Simulation summary

Task: estimate the r²SCAN result for a Ga atom (bonded to 4 O; 2.48 Å from the defect) at interstitial H (charge +1; as a hydroxyl; nearest metals Ga at 2.3 Å, Ga at 2.5 Å, Zn at 2.6 Å, Ga at 2.6 Å and Zn at 3.1 Å) in gallium zinc oxide (amorphous, 5 Ga per 1 Zn) (remark: such values missed their lab check; a learned potential made the glass).
Answer: nuclear quadrupole coupling constant C_Q of ⁷¹Ga -11.1 MHz and electric-field-gradient (EFG) asymmetry η 0.58

Task: estimate the HSE06 on r2SCAN geometries result for a Ga atom (bonded to 5 O at 1.83 to 2.12 Å) in gallium zinc oxide (amorphous, 1 Ga per 1 Zn) (defect-free, quenched sample 3) (remark: such values missed their lab check; a learned potential made the glass).
Answer: nuclear quadrupole coupling constant C_Q of ⁷¹Ga 14.7 MHz

Q: What does LAK on r2SCAN geometries give for a Ga atom (bonded to 4 O; 2.70 Å from the defect) at an O vacancy holding one H (charge -1; as H on metal; the missing O was bonded to 3 Ga; nearest metals Ga at 1.9 Å, Ga at 2.1 Å, Ga at 2.4 Å, Ga at 2.7 Å and Ga at 3.4 Å) in amorphous In-Ga oxide (In:Ga = 1:2) (remark: such values missed their lab check; a learned potential made the glass; it may ionize in a larger cell; metals trap two of the electrons, and in HSE06 such forms are almost never as stable as charge +1)?
A: The nuclear quadrupole coupling constant C_Q of ⁷¹Ga is -22.0 MHz.

Task: estimate the HSE06 on r2SCAN geometries result for a Ga atom (neighbours O at 1.83, 1.83 and 1.84 Å; H at 1.67 Å; nearest metal Ga at 2.98 Å; 1.67 Å from the defect) at an O vacancy holding one H (charge +1; as H on metal; the missing O was bonded to 3 Ga; nearest metals Ga at 1.9 Å, Ga at 2.2 Å, Ga at 2.5 Å, Ga at 3.4 Å and Ga at 3.4 Å) in indium gallium oxide (amorphous, 1 In per 5 Ga) (remark: such values missed their lab check; a learned potential made the glass; includes a lasting rearrangement of the glass; the sign means little, as η is near 1).
Answer: nuclear quadrupole coupling constant C_Q of ⁷¹Ga 12.9 MHz and electric-field-gradient (EFG) asymmetry η 0.86

Q: What does HSE06 on r2SCAN geometries give for a Ga atom (bonded to 6 O at 1.90 to 2.21 Å) in amorphous oxide with a metal composition of In:Ga:Zn = 1:4:1 (defect-free, quenched sample 8) (remark: such values missed their lab check; a learned potential made the glass)?
A: The nuclear quadrupole coupling constant C_Q of ⁷¹Ga is 26.8 MHz.

Task: estimate the r²SCAN result for a Ga atom (bonded to 4 O; 2.63 Å from the defect) at an O vacancy with one H 3.0 Å away (charge -1; as H on metal; the missing O was bonded to 3 Ga; the metals nearest to the vacant site are Ga at 1.5 Å, Ga at 1.8 Å, Ga at 2.3 Å, Ga at 3.2 Å and Ga at 3.5 Å) in amorphous Ga2O3 (remark: such values missed their lab check; a learned potential made the glass; metals trap two of the electrons).
Answer: nuclear quadrupole coupling constant C_Q of ⁷¹Ga -17.9 MHz and electric-field-gradient (EFG) asymmetry η 0.83

Task: estimate the HSE06 on r2SCAN geometries result for a Ga atom (neighbours O at 1.87, 1.96, 1.97, 1.98 and 2.05 Å; nearest metal In at 3.04 Å; 3.98 Å from the defect) at an O vacancy (charge +2; the missing O was bonded to 4 In; nearest metals In at 2.0 Å, In at 2.3 Å, In at 2.3 Å, In at 2.4 Å and Ga at 3.8 Å) in amorphous oxide with a metal composition of In:Ga:Zn = 2:3:1 (remark: such values missed their lab check; a learned potential made the glass; includes a lasting rearrangement of the glass).
Answer: nuclear quadrupole coupling constant C_Q of ⁷¹Ga 14.4 MHz and electric-field-gradient (EFG) asymmetry η 0.33

Q: What does r²SCAN give for a Ga atom (bonded to 4 O; 3.59 Å from the defect) at an O vacancy holding one H (charge +1; as H on metal; the missing O was bonded to 2 Ga and 1 Zn; nearest metals Ga at 1.6 Å, Zn at 2.4 Å, Ga at 2.4 Å, Ga at 3.1 Å and Ga at 3.1 Å) in amorphous Ga-Zn oxide (Ga:Zn = 2:1) (remark: such values missed their lab check; a learned potential made the glass)?
A: The nuclear quadrupole coupling constant C_Q of ⁷¹Ga is 10.7 MHz and the electric-field-gradient (EFG) asymmetry η is 0.89.

Q: What does LAK on r2SCAN geometries give for a Ga atom (bonded to 4 O; 3.30 Å from the defect) at an O vacancy holding two H (charge 0; as two H on metals; the missing O was bonded to 2 In, 1 Ga and 1 Zn; nearest metals Zn at 1.7 Å, Ga at 2.0 Å, In at 2.8 Å, In at 2.8 Å and In at 3.2 Å) in amorphous oxide with a metal composition of In:Ga:Zn = 3:2:1 (remark: such values missed their lab check; a learned potential made the glass; includes a lasting rearrangement of the glass; the sign means little, as η is near 1)?
A: The nuclear quadrupole coupling constant C_Q of ⁷¹Ga is 16.8 MHz.

Q: What does LAK on r2SCAN geometries give for a Ga atom (bonded to 5 O; 2.72 Å from the defect) at an O vacancy holding two H (charge +2; as one H on metal and a hydroxyl; the missing O was bonded to 2 In and 1 Ga; nearest metals Ga at 1.8 Å, In at 2.3 Å, In at 2.9 Å, In at 3.7 Å and Ga at 3.7 Å) in amorphous In-Ga oxide (In:Ga = 1:1) (remark: such values missed their lab check; a learned potential made the glass)?
A: The nuclear quadrupole coupling constant C_Q of ⁷¹Ga is -22.7 MHz.

Q: What does LAK on r2SCAN geometries give for a Ga atom (bonded to 4 O; 3.71 Å from the defect) at an O vacancy (charge +2; the missing O was bonded to 2 Ga and 2 Zn; nearest metals Ga at 2.1 Å, Zn at 2.2 Å, Zn at 2.3 Å, Ga at 2.4 Å and In at 3.4 Å) in amorphous InGaZnO4 cooled from the melt at 3 K/ps (remark: such values missed their lab check; a learned potential made the glass)?
A: The nuclear quadrupole coupling constant C_Q of ⁷¹Ga is 18.7 MHz.

Task: estimate the HSE06 on r2SCAN geometries result for a Ga atom (bonded to 4 O; 3.05 Å from the defect) at interstitial H (charge -1; as H on metal; nearest metals In at 1.9 Å, In at 2.3 Å, Ga at 3.0 Å, Ga at 3.1 Å and In at 3.2 Å) in indium gallium oxide (amorphous, 2 In per 1 Ga) (remark: such values missed their lab check; a learned potential made the glass; usually not the lowest form at this charge).
Answer: nuclear quadrupole coupling constant C_Q of ⁷¹Ga -14.5 MHz